Calculated properties

[PET-OMat-S (machine-learned potential)] Zr3Ti5Si4 (Pm): Voigt–Reuss–Hill shear modulus = 86.32 GPa, VRH Young's modulus = 212.0 GPa, largest normal-mode wavenumber at the simulation cell's Brillouin-zone center = 390.2 cm⁻¹, Zr2Si–Ti2Si mixing energy (I4/mcm endmembers as reference) = 47.45 meV atom⁻¹, isotropic Poisson ratio (VRH) = 0.228, polycrystalline longitudinal sound velocity = 6.971 km/s